Calculated properties

Within r2SCAN ΔSCF on r2SCAN+rVV10 geometries, a surface Zr atom (bonded to 7 O, and to N of the adsorbate; 1.2 Å below the adsorbate-free surface's top heavy atom) beside the adsorbed product of the step O-H* + SiH2(NEt2)2 → O-SiH2(NEt2)* + HNEt2 on hydroxylated monoclinic ZrO₂(1̄11) surface (4.5 bridging OH/nm²) (coverage 0.75 per nm²) (remark: its lab check passed, but had no case like this; its calibration, in a metal, may not carry over; the product may have lower forms; less sure for a transition metal in a compound) is found to have a Zr 3d5/2 core-electron binding energy (CEBE) from the adsorbate-free substrate's vacuum level on a scale anchored to one measured line of 186.50 eV.